Simulation summary

Crystal & Space group & Case & Method & Result \\
\hline
Zr3TiN2 & Amm2 & - & PBE & D(E) averaged from about 0.2 eV below to about 0.2 eV above E_F 0.522 states/eV per atom; Hill-averaged shear modulus G_H 92.93 GPa; modulus of elasticity (Hill average) 237.7 GPa \\
MgZn2Se3 & P3m1 & neutral zinc-on-magnesium antisite defect (Zn(Mg)), 24-atom supercell & r²SCAN & mean radial shift ⟨Δr⟩ of the defect's first neighbours (negative if inward) -0.073 angstrom; greatest distance moved by any host atom 0.094 angstrom \\